Simulation summary

With DFT-r2SCAN, we obtain for an O atom (bonded to 2 In and 2 Zn at 1.96 to 2.21 Å) in a-InGaZnO4 at a low density of 5.24 g/cm³ (quenched structure 2, no defects) (remark: such values missed their lab check; a learned potential made the glass) an oxygen-17 quadrupolar coupling C_Q of -1.82 MHz and an EFG tensor asymmetry of 0.85.